Simulation summary

compound & symmetry & theory & magnetization M [μB/atom] \\
\hline
Ba2Hg3Pd7O14 & C2/m & r2SCAN & 0.0 \\
MoBr2Cl3 & P-1 & r2SCAN+U+rVV10 & 0.2 \\
Rb3MnSc2S6 & C2/m & r2SCAN & 0.0 \\
Ce2NiIr & P21/m & r2SCAN & 0.2 \\
Ti3FeCo2 & P-3m1 & r2SCAN & 0.3 \\
V4MoCr5 & P4/mmm & r2SCAN & 0.3 \\
Rb2BaPuO5 & Immm & r2SCAN & 0.0 \\
La2MnIr4As3 & P-4m2 & r2SCAN & 0.0 \\
La6ScIn2 & C2/m & r2SCAN & 0.0 \\
Ti3Co2Sn3 & P-62m & r2SCAN & 0.0 \\
Hf3NbZn8 & R3m & r2SCAN & 0.0 \\
Ta2Fe3Pt4 & C2/m & r2SCAN & 0.9 \\
Zr5VFe4 & P4/mmm & r2SCAN & 0.0 \\
La5Rh15B4 & P4/mmm & r2SCAN & 0.0 \\
Ba2LaMoO6 & P21/c & r2SCAN+U & 0.1 \\
LiTl2TiBr6 & C2/m & r2SCAN+U+rVV10 & 0.0 \\